DFT results

We ran r²SCAN+U and HSE06 on V3Si2O8 in Pc, no. 7 and found that its electronic permittivity is 5.51, its ionic permittivity is 14.4, its refractive index is 2.35, its birefringence is 0.642, its reflectance below the gap is 0.162 and its electronic polarisability is 18.8 Å³ per formula unit. When BaAsF7 in P-1, no. 2 is calculated with HSE06, the electronic permittivity is 2.14, the refractive index is 1.46, the birefringence is 0.028, the reflectance below the gap is 0.036 and the electronic polarisability is 8.33 Å³ per formula unit. When AgBiSe2O8 in I-4, no. 82 is calculated with HSE06, the electronic permittivity is 4.21, the refractive index is 2.05, the birefringence is 0.039, the reflectance below the gap is 0.119 and the electronic polarisability is 19.0 Å³ per formula unit. We ran HSE06 on Na3TiCl6 in P21/c and found that its electronic permittivity is 2.82, its refractive index is 1.68, its birefringence is 0.017, its reflectance below the gap is 0.064 and its electronic polarisability is 20.7 Å³ per formula unit. When BaAgC2O6 in C2/c, no. 15 is calculated with r²SCAN and HSE06, the electronic permittivity is 4.64, the ionic permittivity is 7.77, the refractive index is 2.15, the birefringence is 0.840, the reflectance below the gap is 0.134 and the electronic polarisability is 16.9 Å³ per formula unit. We ran r²SCAN on SrTeO3 in P2_1/c, no. 14 and found that its electronic permittivity is 3.45, its ionic permittivity is 5.77, its refractive index is 1.86, its birefringence is 0.117, its reflectance below the gap is 0.090 and its electronic polarisability is 9.22 Å³ per formula unit. When CaCr2O4 in Pnma is calculated with HSE06, the electronic permittivity is 4.59, the refractive index is 2.14, the birefringence is 0.098, the reflectance below the gap is 0.132 and the electronic polarisability is 9.33 Å³ per formula unit. When Sr3InB3O9 in R-3, no. 148 is calculated with r²SCAN, the electronic permittivity is 3.10, the ionic permittivity is 7.30, the refractive index is 1.76, the birefringence is 0.029, the reflectance below the gap is 0.076 and the electronic polarisability is 19.4 Å³ per formula unit. When CsK2Yb(PO4)2 in P-3m1 is calculated with HSE06, the electronic permittivity is 2.64, the refractive index is 1.63, the birefringence is 0.020, the reflectance below the gap is 0.057 and the electronic polarisability is 18.4 Å³ per formula unit. We ran r²SCAN on Li2SiF6 in P321 and found that its electronic permittivity is 1.93, its ionic permittivity is 4.12, its refractive index is 1.39, its birefringence is 0.007, its reflectance below the gap is 0.027 and its electronic polarisability is 4.90 Å³ per formula unit. We ran r²SCAN on BaBPO5 in P3221 and found that its electronic permittivity is 2.76, its ionic permittivity is 5.05, its refractive index is 1.66, its birefringence is 0.029, its reflectance below the gap is 0.062 and its electronic polarisability is 9.09 Å³ per formula unit. When Sn2SeS in Pmc2_1, no. 26 is calculated with r²SCAN and r²SCAN+rVV10, the electronic permittivity is 13.9, the ionic permittivity is 16.1, the refractive index is 3.72, the birefringence is 0.252, the reflectance below the gap is 0.332 and the electronic polarisability is 20.1 Å³ per formula unit. When MgLa2Te4 in I-42d, no. 122 is calculated with HSE06, the electronic permittivity is 9.82, the refractive index is 3.13, the birefringence is 0.008, the reflectance below the gap is 0.266 and the electronic polarisability is 39.2 Å³ per formula unit. When MoLuO4Br in P-1, no. 2 is calculated with HSE06, the electronic permittivity is 3.68, the refractive index is 1.92, the birefringence is 0.087, the reflectance below the gap is 0.099 and the electronic polarisability is 13.5 Å³ per formula unit. When In2Zn3Te6 in R3, no. 146 is calculated with HSE06, the electronic permittivity is 7.93, the refractive index is 2.82, the birefringence is 0.006, the reflectance below the gap is 0.227 and the electronic polarisability is 57.8 Å³ per formula unit. We ran r²SCAN and r²SCAN+rVV10 on Ba2MgSbAs in Cmc21 and found that its electronic permittivity is 8.43, its ionic permittivity is 7.90, its refractive index is 2.90, its birefringence is 0.090, its reflectance below the gap is 0.238 and its electronic polarisability is 29.6 Å³ per formula unit.